Simulation summary

- a-In-Ga-O (cation ratio In:Ga = 1:2), O atom (bonded to 2 In and 2 Ga; 2.91 Å from the defect) at an O vacancy (charge 0; the missing O was bonded to 3 Ga; nearest metals Ga at 1.5 Å, Ga at 1.5 Å, Ga at 2.4 Å, Ga at 3.0 Å and Ga at 3.0 Å): r2SCAN (remark: not checked against measurements; a learned potential made the glass; with the core hole its sign may differ) initial-state O 1s core-level binding energy shift relative to the O average in the defect-free film 0.39 eV, O 1s binding energy shift in the initial-state approximation, relative to the same atom without the defect -0.06 eV
- amorphous oxide with a metal composition of In:Ga:Zn = 1:3:6, O atom (bonded to 1 In, 2 Ga and 1 Zn; 2.83 Å from the defect) at an O vacancy (charge +2; the missing O was bonded to 1 Ga and 3 Zn; nearest metals Zn at 1.7 Å, Ga at 2.3 Å, Ga at 2.6 Å, Zn at 2.8 Å and Zn at 2.8 Å): r2SCAN (remark: not checked against measurements; a learned potential made the glass; includes a lasting rearrangement of the glass; without the cell's charged background, about 0.2 eV higher per unit of positive charge; with the core hole its sign may differ) initial-state O 1s core-level binding energy shift relative to the O average in the defect-free film 0.06 eV, O 1s binding energy shift in the initial-state approximation, relative to the same atom without the defect -0.58 eV
- a-In-Ga-O (cation ratio In:Ga = 2:1), O atom (bonded to 2 In and 2 Ga; 3.51 Å from the defect) at an O vacancy holding two H (charge +2; as one H on metal and a hydroxyl; the missing O was bonded to 1 In and 2 Ga; nearest metals Ga at 1.8 Å, Ga at 2.0 Å, In at 2.6 Å, In at 3.3 Å and In at 3.3 Å): r2SCAN (remark: not checked against measurements; a learned potential made the glass; includes a lasting rearrangement of the glass; without the cell's charged background, about 0.2 eV higher per unit of positive charge; with the core hole its sign may differ) initial-state O 1s core-level binding energy shift relative to the O average in the defect-free film 0.34 eV, O 1s binding energy shift in the initial-state approximation, relative to the same atom without the defect 0.21 eV
- a-In-Zn-O (cation ratio In:Zn = 1:5), O atom (bonded to 4 Zn; 3.66 Å from the defect) at an O vacancy (charge 0; the missing O was bonded to 1 In and 3 Zn; nearest metals Zn at 1.7 Å, Zn at 1.9 Å, Zn at 2.0 Å, In at 2.6 Å and Zn at 3.1 Å): r2SCAN (remark: not checked against measurements; a learned potential made the glass; it may ionize in a larger cell; with the core hole its sign may differ) initial-state O 1s core-level binding energy shift relative to the O average in the defect-free film 0.12 eV, O 1s binding energy shift in the initial-state approximation, relative to the same atom without the defect 0.04 eV
- amorphous oxide with a metal composition of In:Ga:Zn = 1:3:2, O atom (bonded to 1 In and 2 Ga; 2.76 Å from the defect) at an O vacancy (charge 0; the missing O was bonded to 3 Ga; nearest metals Ga at 1.6 Å, Ga at 2.5 Å, Zn at 2.6 Å, Ga at 2.6 Å and Ga at 3.3 Å): r2SCAN (remark: not checked against measurements; a learned potential made the glass; with the core hole its sign may differ) initial-state O 1s core-level binding energy shift relative to the O average in the defect-free film 0.12 eV, O 1s binding energy shift in the initial-state approximation, relative to the same atom without the defect -0.34 eV
- amorphous In-Zn oxide (In:Zn = 5:1), O atom (bonded to 3 In; 2.62 Å from the defect) at an O vacancy (charge +2; the missing O was bonded to 4 In; nearest metals In at 2.1 Å, In at 2.4 Å, In at 2.6 Å, In at 3.1 Å and In at 3.1 Å): r2SCAN (remark: not checked against measurements; a learned potential made the glass; without the cell's charged background, about 0.2 eV higher per unit of positive charge; with the core hole its sign may differ) initial-state O 1s core-level binding energy shift relative to the O average in the defect-free film -0.28 eV, O 1s binding energy shift in the initial-state approximation, relative to the same atom without the defect 0.14 eV
- amorphous oxide with a metal composition of In:Ga:Zn = 2:3:1, O atom (bonded to 2 In and 1 Ga; to 3 In and 1 Ga without the defect; 2.98 Å from the defect) at an O vacancy holding one H (charge -1; as H on metal; the missing O was bonded to 3 In and 1 Ga; nearest metals Ga at 2.0 Å, In at 2.3 Å, In at 2.3 Å, In at 2.4 Å and Ga at 2.8 Å): r2SCAN (remark: not checked against measurements; a learned potential made the glass; it may ionize in a larger cell; metals trap two of the electrons, and in HSE06 such forms are almost never as stable as charge +1; includes a lasting rearrangement of the glass; without the cell's charged background, about 0.2 eV higher per unit of positive charge; with the core hole its sign may differ) initial-state O 1s core-level binding energy shift relative to the O average in the defect-free film -0.28 eV, O 1s binding energy shift in the initial-state approximation, relative to the same atom without the defect -0.21 eV
- a-In-Ga-O (cation ratio In:Ga = 1:5), O atom (bonded to 2 Ga; to 3 Ga without the defect; 2.46 Å from the defect) at an O vacancy holding one H (charge -1; as H on metal; the missing O was bonded to 3 Ga; nearest metals Ga at 1.7 Å, Ga at 1.8 Å, Ga at 2.2 Å, In at 3.2 Å and Ga at 3.4 Å): r2SCAN (remark: not checked against measurements; a learned potential made the glass; metals trap two of the electrons, and in HSE06 such forms are almost never as stable as charge +1; without the cell's charged background, about 0.2 eV higher per unit of positive charge; with the core hole its sign may differ) initial-state O 1s core-level binding energy shift relative to the O average in the defect-free film -1.16 eV, O 1s binding energy shift in the initial-state approximation, relative to the same atom without the defect -1.01 eV
- low-density amorphous InGaZnO<sub>4</sub> (5.24 g/cm³), O atom (bonded to 2 In and 2 Zn; 3.39 Å from the defect) at an O vacancy with one H 3.1 Å away (charge -1; as H on metal; the missing O was bonded to 1 In, 2 Ga and 1 Zn; the metals nearest to the vacant site are Zn at 1.6 Å, In at 2.0 Å, Ga at 2.3 Å, In at 3.2 Å and Ga at 3.4 Å): r2SCAN (remark: not checked against measurements; a learned potential made the glass; it may ionize in a larger cell; metals trap two of the electrons, and in HSE06 such forms are almost never as stable as charge +1; without the cell's charged background, about 0.2 eV higher per unit of positive charge; with the core hole its sign may differ) initial-state O 1s core-level binding energy shift relative to the O average in the defect-free film -0.39 eV, O 1s binding energy shift in the initial-state approximation, relative to the same atom without the defect -0.09 eV
- amorphous Ga-Zn oxide (Ga:Zn = 5:1), O atom (bonded to 1 Ga and 2 Zn; to 1 Ga and 3 Zn without the defect; 3.21 Å from the defect) at an O vacancy (charge +2; the missing O was bonded to 3 Ga; nearest metals Ga at 2.2 Å, Ga at 2.3 Å, Ga at 2.4 Å, Ga at 2.9 Å and Ga at 3.3 Å): r2SCAN (remark: not checked against measurements; a learned potential made the glass; without the cell's charged background, about 0.2 eV higher per unit of positive charge; with the core hole its sign may differ) initial-state O 1s core-level binding energy shift relative to the O average in the defect-free film -0.44 eV, O 1s binding energy shift in the initial-state approximation, relative to the same atom without the defect -0.11 eV
- amorphous oxide with a metal composition of In:Ga:Zn = 3:1:1, O atom (bonded to 3 In and 1 Ga; 3.08 Å from the defect) at interstitial H (charge -1; as a hydroxyl; nearest metals Zn at 2.3 Å, In at 2.5 Å, Zn at 2.5 Å, In at 2.7 Å and In at 3.0 Å): r2SCAN (remark: not checked against measurements; a learned potential made the glass; metals trap two of the electrons, and in HSE06 such forms are almost never as stable as charge +1; without the cell's charged background, about 0.2 eV higher per unit of positive charge; with the core hole its sign may differ) initial-state O 1s core-level binding energy shift relative to the O average in the defect-free film 0.03 eV, O 1s binding energy shift in the initial-state approximation, relative to the same atom without the defect -0.11 eV
- a-Ga-Zn-O (cation ratio Ga:Zn = 1:1), O atom (bonded to 2 Ga and 1 Zn; to 2 Ga and 2 Zn without the defect; 3.00 Å from the defect) at interstitial H (charge +1; as a hydroxyl; nearest metals Ga at 2.4 Å, Zn at 2.6 Å, Zn at 2.9 Å, Ga at 3.2 Å and Zn at 3.2 Å): r2SCAN (remark: not checked against measurements; a learned potential made the glass; includes a lasting rearrangement of the glass; without the cell's charged background, about 0.2 eV higher per unit of positive charge; with the core hole its sign may differ) initial-state O 1s core-level binding energy shift relative to the O average in the defect-free film 0.22 eV, O 1s binding energy shift in the initial-state approximation, relative to the same atom without the defect -0.57 eV